Calculations on an interstitial O2 molecule in amorphous In-Ga-Zn oxide (In:Ga:Zn = 2:1:3) (adjacent to a void, where the 0 charge state is a spin-triplet O2 molecule with one O coordinated to Zn at 2.15 Å and the other to no cation, E_F at the conduction band edge, with respect to gaseous O2) with HISS (remark: a learned potential made the glass; not checked against measurements, and a related check on crystals missed; without dispersion; one site in one model) yield a formation energy (charge 0) of 1.50 eV, a formation energy (charge -1) of 0.27 eV and a formation energy (charge -2) of -0.02 eV.
With r2SCAN+rVV10//rev-vdW-DF2, we obtain for Ir(CO)3 adsorbed on the Ir (211) facet (remark: the same calculation in rev-vdW-DF2 missed its lab check) a formation energy (against Ir(s), CH4(g), H2O(g) and H2(g)) of 2.80 eV.
With DD-PBE0, we obtain for an interstitial N2 molecule in amorphous In-Ga oxide (In:Ga = 1:1) (at a site beside a void where it rests at charge 0 as an N2 molecule, with N bonded to no metal, and N bonded to no metal, Fermi level at the conduction band minimum, against N2 gas) (remark: a learned potential made the glass; not checked against measurements; without dispersion; one site in one model) a formation energy (charge 0) of 1.40 eV.
With DFT-r2SCAN, we obtain for F at an interstitial site in amorphous In-Ga oxide (In:Ga = 1:5 at. ratio) (fluoride site at q = -1, bond lengths F–Ga 1.95 Å and F–In 2.28 Å, E_F at the CBM, referenced to ½F2) (remark: a learned potential made the glass; not checked against measurements; one site in one model) a formation energy (charge -1) of -3.63 eV.
With HISS, we obtain for nitrogen substituting for oxygen in amorphous indium zinc oxide with In:Zn = 1:1 (oxygen position formerly bound to four indium atoms at 2.08, 2.09, 2.26 and 2.33 Å, Fermi level at the bottom of the conduction band, relative to half a molecule each of N2 and O2) (remark: a learned potential made the glass; not checked against measurements, and a related check on crystals missed; one site in one model) a formation energy (charge +1) of 6.46 eV.
Calculations on CHCHC on the Si-terminated (111) surface of C54-phase TiSi2 with rev-vdW-DF2 (remark: this method missed its lab check) yield a formation energy (against CH4(g) and H2(g)) of 3.59 eV.
With optB88-vdW//rev-vdW-DF2, we obtain for Al(CH3CH(CH2)CH3)2Cp adsorbed on Al-terminated RuAl(100) (remark: the same calculation in rev-vdW-DF2 missed its lab check) a formation energy (against Al(CH3CH(CH2)CH3)2Cp(g)) of -1.93 eV and a formation energy (against Al(s), CH4(g) and H2(g)) of 8.73 eV.
With r2SCAN+rVV10//rev-vdW-DF2, we obtain for CHCHC adsorbed on the Mo/N-terminated (001) surface of β-Mo2N (remark: the same calculation in rev-vdW-DF2 missed its lab check) a formation energy (against CH4(g) and H2(g)) of 3.78 eV.
With optB88-vdW//rev-vdW-DF2, we obtain for CH3NCH adsorbed on Al-terminated θ-CuAl2(001) (remark: the same calculation in rev-vdW-DF2 missed its lab check) a formation energy (against CH4(g), NH3(g) and H2(g)) of 1.40 eV.
With DD-PBE0, we obtain for F occupying the oxygen site in a-InGaZnO4 cooled from the melt at 270 K/ps (on O site, pre-defect bond distances to Zn/In/In = 1.93/2.06/2.13 Å, E_C − E_F = 0, w.r.t. ½F2 and ½O2) (remark: a learned potential made the glass; not checked against measurements; one site in one model) a formation energy (charge +1) of -1.15 eV and a formation energy (charge -1) of 0.26 eV.
Calculations on F at an interstitial site in amorphous Ga-Zn oxide (Ga:Zn = 1:5 at. ratio) (site where it relaxes to a fluoride ion in the -1 charge state, d(F–Zn) = 2.00, 2.14, 2.37 Å, E_F = E_C, μ_F = ½E(F2)) with DD-PBE0 (remark: a learned potential made the glass; not checked against measurements; one site in one model) yield a formation energy (charge -1) of -3.69 eV.
Calculations on CH3C adsorbed on Si-terminated TaSi2(10-12) with rev-vdW-DF2 (remark: this method missed its lab check) yield a formation energy (against CH4(g) and H2(g)) of 1.31 eV.